At the HSE06 on r²SCAN geometries level, a Zn atom (bonded to 4 O; 3.91 Å from the defect) at an O vacancy (charge 0; the missing O was bonded to 1 Ga and 3 Zn; nearest metals Zn at 1.4 Å, Ga at 1.7 Å, Zn at 1.9 Å, Zn at 2.4 Å and Zn at 3.4 Å) in amorphous Ga-Zn oxide (Ga:Zn = 1:2) (remark: such values missed their lab check; a learned potential made the glass) shows a ⁶⁷Zn quadrupole coupling C_Q (eQV_zz/h) of 23.4 MHz.

According to r²SCAN+rVV10, the etch step ClF3(g) → ClF (on 1 As) + 2 F (each on 1 Ga) (ClF3 breaking its Cl-F bond) on unpassivated GaAs(110) surface (cell area 1.35 nm²) (remark: a lower product lies off this path) has a zero-point energy correction to the reaction energy relative to the separated reactants of -0.01 eV.

According to PBE0-D3(BJ)//ωB97X-D3(BJ), the gas-phase ligand exchange SiH(N(CH3)2)3 + AlCl3 → SiHCl(N(CH3)2)2 + Al(N(CH3)2)Cl2 (remark: not checked against measurements) has a H(products) − H(reactants) at 298 K of 7.0 kJ/mol.

At the r²SCAN+rVV10 level, SiH3(NMe2) adsorbed on α-quartz SiO2(0001) with 9.7 F per nm² (molecularly adsorbed at 0.70 per nm²) (remark: not checked against measurements) shows an Ead (negative values indicate attraction to the surface) of -0.34 eV.